Simulation summary

Within r²SCAN+rVV10, V₂MoS₆ (R3̄m, No. 166) (remark: the magnetic order is undecided) is found to have a net magnetization of 0.22 μ_B/atom.